First-principles data

| compound | symmetry | theory | remark | result | experiment |
|---|---|---|---|---|---|
| BaCo(PO4)2 | R-3, #148 | HSE06 | - | electronic dielectric constant 4.24; index of refraction 2.06; double refraction 0.174; sub-bandgap reflectance 0.120; clamped-ion polarisability 18.0 Å³ per formula unit | - |
| Ca6TeSe5 | C2/m, #12 | HSE06 | - | electronic dielectric constant 5.15; index of refraction 2.27; double refraction 0.001; sub-bandgap reflectance 0.151; clamped-ion polarisability 44.5 Å³ per formula unit | - |
| SrHfF6 | Cmme, #67 | HSE06 | - | electronic dielectric constant 2.27; index of refraction 1.51; double refraction 0.010; sub-bandgap reflectance 0.041; clamped-ion polarisability 7.76 Å³ per formula unit | - |
| SrCu2(BO3)2 | I4/mcm, #140 | r2SCAN and HSE06 | has imaginary modes | electronic dielectric constant 3.03; index of refraction 1.74; double refraction 0.245; sub-bandgap reflectance 0.073; clamped-ion polarisability 13.0 Å³ per formula unit; frequency of the highest polar LO mode 1429 cm^-1 | - |
| frolovite (Ca[B(OH)4]2) | - | HSE06 | - | electronic dielectric constant 2.49; index of refraction 1.58; double refraction 0.031; sub-bandgap reflectance 0.050; clamped-ion polarisability 11.2 Å³ per formula unit | refractive index = 1.572 (frolovite, at 589 nm) |
| EuCrTeO6 | P-31c, #163 | HSE06 | - | electronic dielectric constant 3.93; index of refraction 1.98; double refraction 0.102; sub-bandgap reflectance 0.109; clamped-ion polarisability 13.6 Å³ per formula unit | - |
| Ce2SeF4 | R-3m, #166 | r2SCAN+U and HSE06 | - | electronic dielectric constant 4.05; ionic dielectric constant ε_ion 13.7; index of refraction 2.01; double refraction 0.085; sub-bandgap reflectance 0.113; clamped-ion polarisability 13.8 Å³ per formula unit | - |
| MgGaAlO4 | P4122 | r2SCAN | - | electronic dielectric constant 3.17; ionic dielectric constant ε_ion 5.61; index of refraction 1.78; double refraction 0.000; sub-bandgap reflectance 0.079; clamped-ion polarisability 6.95 Å³ per formula unit | - |
| YScW2N6 | C2/c | r2SCAN | - | electronic dielectric constant 6.68; ionic dielectric constant ε_ion 8.88; index of refraction 2.58; double refraction 0.167; sub-bandgap reflectance 0.195; clamped-ion polarisability 23.4 Å³ per formula unit | - |
| K2P3 | Fddd, #70 | HSE06 | - | electronic dielectric constant 4.57; index of refraction 2.14; double refraction 0.375; sub-bandgap reflectance 0.131; clamped-ion polarisability 18.2 Å³ per formula unit | - |
| GaAl7N8 | Cm, #8 | r2SCAN | - | electronic dielectric constant 4.34; ionic dielectric constant ε_ion 4.03; index of refraction 2.08; double refraction 0.042; sub-bandgap reflectance 0.123; clamped-ion polarisability 21.2 Å³ per formula unit | - |
| NaCl-type TlBr | - | r2SCAN and r2SCAN+rVV10 | - | electronic dielectric constant 4.72; ionic dielectric constant ε_ion 10.6; index of refraction 2.17; double refraction 0.000; sub-bandgap reflectance 0.137; clamped-ion polarisability 9.51 Å³ per formula unit | TlBr (CsCl type, Pm-3m): electronic permittivity = 5.41; TlBr (Pm-3m): refractive index = 2.4 (298 K) |
| Rb4B9S9 | P-1, #2 | r2SCAN | - | electronic dielectric constant 3.38; ionic dielectric constant ε_ion 3.51; index of refraction 1.84; double refraction 0.082; sub-bandgap reflectance 0.087; clamped-ion polarisability 52.5 Å³ per formula unit | - |
| Ca2VWO6 | P21/c, #14 | r2SCAN+U and HSE06 | - | electronic dielectric constant 6.98; ionic dielectric constant ε_ion 13.0; index of refraction 2.64; double refraction 0.078; sub-bandgap reflectance 0.203; clamped-ion polarisability 18.5 Å³ per formula unit | - |
| Rb2NaNiF6 | I4/mmm, #139 | r2SCAN+U and HSE06 | has imaginary modes | electronic dielectric constant 2.27; index of refraction 1.51; double refraction 0.025; sub-bandgap reflectance 0.041; clamped-ion polarisability 10.2 Å³ per formula unit; frequency of the highest polar LO mode 653 cm^-1 | - |
| LuOBr | P4/nmm, #129 | r2SCAN and r2SCAN+rVV10 | - | electronic dielectric constant 4.02; ionic dielectric constant ε_ion 9.63; index of refraction 2.01; double refraction 0.160; sub-bandgap reflectance 0.112; clamped-ion polarisability 6.97 Å³ per formula unit | - |
| Bi3Mg2Sb3O14 | R-3m, #166 | HSE06 | - | electronic dielectric constant 4.56; index of refraction 2.14; double refraction 0.008; sub-bandgap reflectance 0.131; clamped-ion polarisability 36.3 Å³ per formula unit | - |
| Sc2O3 | R-3c, #167 | HSE06 | - | electronic dielectric constant 4.04; index of refraction 2.01; double refraction 0.061; sub-bandgap reflectance 0.113; clamped-ion polarisability 7.02 Å³ per formula unit | Sc2O3 (Ia-3): electronic permittivity = 4 (square of refractive index); Sc2O3 (cubic, Ia-3): refractive index = 1.964 |
| ReO2F3 | P21/c | r2SCAN and r2SCAN+rVV10 | - | electronic dielectric constant 2.75; ionic dielectric constant ε_ion 2.88; index of refraction 1.66; double refraction 0.120; sub-bandgap reflectance 0.062; clamped-ion polarisability 6.93 Å³ per formula unit | - |
| spinel Y2CdSe4 | Fd-3m, #227 | HSE06 | - | electronic dielectric constant 6.09; index of refraction 2.47; double refraction 0.000; sub-bandgap reflectance 0.179; clamped-ion polarisability 29.9 Å³ per formula unit | - |
| MgS | R3m | r2SCAN | - | electronic dielectric constant 3.76; ionic dielectric constant ε_ion 2.51; index of refraction 1.94; double refraction 0.007; sub-bandgap reflectance 0.102; clamped-ion polarisability 5.19 Å³ per formula unit | MgS (Fm-3m): refractive index = 2.268 (at 589 nm, 298 K); MgS (rock-salt, Fm-3m): electronic permittivity = 5.11 |
| AgScV2O7 | C2 | r2SCAN | - | electronic dielectric constant 4.59; ionic dielectric constant ε_ion 9.65; index of refraction 2.14; double refraction 0.128; sub-bandgap reflectance 0.132; clamped-ion polarisability 19.5 Å³ per formula unit | - |
| LiMgAlH6 | P321 | r2SCAN | - | electronic dielectric constant 3.75; ionic dielectric constant ε_ion 5.75; index of refraction 1.94; double refraction 0.035; sub-bandgap reflectance 0.102; clamped-ion polarisability 9.05 Å³ per formula unit | - |
| olivine-type Mg2SnSe4 | - | HSE06 | - | electronic dielectric constant 6.05; index of refraction 2.46; double refraction 0.219; sub-bandgap reflectance 0.178; clamped-ion polarisability 26.2 Å³ per formula unit | - |
| Ba4TeSe2S | Imma, #74 | r2SCAN and r2SCAN+rVV10 | - | electronic dielectric constant 4.88; ionic dielectric constant ε_ion 8.18; index of refraction 2.21; double refraction 0.006; sub-bandgap reflectance 0.142; clamped-ion polarisability 39.9 Å³ per formula unit | - |
| Pb2NbO2(SeO3)2Cl | P21, #4 | r2SCAN | - | electronic dielectric constant 4.23; ionic dielectric constant ε_ion 18.8; index of refraction 2.06; double refraction 0.201; sub-bandgap reflectance 0.120; clamped-ion polarisability 29.1 Å³ per formula unit | - |
| FeAsO4 | Imma, #74 | HSE06 | - | electronic dielectric constant 3.57; index of refraction 1.89; double refraction 0.117; sub-bandgap reflectance 0.095; clamped-ion polarisability 8.83 Å³ per formula unit | - |
| MgCdSe2 | P-4m2, #115 | HSE06 | - | electronic dielectric constant 5.04; index of refraction 2.25; double refraction 0.009; sub-bandgap reflectance 0.147; clamped-ion polarisability 14.9 Å³ per formula unit | - |
| CaPtF6 | P-31c, #163 | HSE06 | - | electronic dielectric constant 2.33; index of refraction 1.53; double refraction 0.026; sub-bandgap reflectance 0.043; clamped-ion polarisability 8.50 Å³ per formula unit | - |
| pyrite-type MgSe2 | - | HSE06 | - | electronic dielectric constant 6.15; index of refraction 2.48; double refraction 0.000; sub-bandgap reflectance 0.181; clamped-ion polarisability 10.2 Å³ per formula unit | - |
| Eu2BN2Br | R-3m, #166 | PBEsol+U | - | electronic dielectric constant 4.24; ionic dielectric constant ε_ion 4.47; index of refraction 2.06; double refraction 0.074; sub-bandgap reflectance 0.120; clamped-ion polarisability 15.4 Å³ per formula unit | - |
| AgZnAsO4 | I-4, #82 | HSE06 | - | electronic dielectric constant 3.16; index of refraction 1.78; double refraction 0.052; sub-bandgap reflectance 0.078; clamped-ion polarisability 10.2 Å³ per formula unit | - |